Cr2ZrSbO8 [Cmmm] | r2SCAN+U | Cr–O nearest-neighbor distance 1.95 Å | Sb–O nearest-neighbor distance 1.98 Å | Zr–O nearest-neighbor distance 2.07 Å
BaLa2VO5 [Immm] | r2SCAN+U | V–O nearest-neighbor distance 1.99 Å | La–O nearest-neighbor distance 2.41 Å | Ba–O nearest-neighbor distance 3.01 Å
Zn3In2O6 [P1] | r2SCAN | average electron effective mass 0.21 mₑ
Sr6PuO8 [Fm-3m] | r2SCAN shifted to the HSE06 gap | refractive index n (λ → ∞) 1.76 | electronic part of the relative permittivity (εel) 3.09 | refractive index at 589 nm 1.78 | Abbe number (νd) 48 | direct absorption onset at α = 1 μm⁻¹ 4.16 eV | calculated blueshift of the absorption onset from the bandgap 0.53 eV